- intermediate in the aqueous oxidation of the Si-Ge bond of SiHF2-GeH3 (a cluster model of SiGe) by HO2⁻, 3 further explicit waters, etchant at 1 mol/L, multistep oxidation; at this point: adduct: B3LYP-D4/C-PCM length of the Si–Ge bond to the leaving group 2.414 Å, length of the new Si-O bond 1.797 Å, angle between the newly bound group and the leaving group at the reaction center 86 deg
- second activated complex formed as water breaks the Si–Ge bond of Si(GeH₃)(OH)₂-GeH₃ (a cluster mimicking SiGe) with the help of HF in an aqueous medium, 3 further explicit waters, etchant at 1 mol/L, direct path with no adduct; at this point: 2 H transfers: B3LYP-D4/C-PCM length of the Si–Ge bond to the leaving group 4.128 Å, modulus of the imaginary frequency ωi 1053 cm⁻¹